Calculated properties

Crystal	Functional	Result
CdSe0.75S0.25/AlSb, (110) orientation, at the in-plane lattice constant of InAs	HSE06 with spin–orbit coupling	valence band discontinuity ΔEv (positive if higher in CdSe0.75S0.25) -1.35 eV; theoretical band gap Eg of CdSe0.75S0.25 1.48 eV; theoretical band gap Eg of AlSb 1.36 eV
ZnS0.3125Se0.1875Te0.5/GaAs on In0.3125Ga0.6875As(110)	HSE06 with spin–orbit coupling	valence band discontinuity ΔEv (positive if higher in ZnS0.3125Se0.1875Te0.5) -0.551 eV; theoretical band gap Eg of ZnS0.3125Se0.1875Te0.5 2.06 eV; theoretical band gap Eg of GaAs 0.852 eV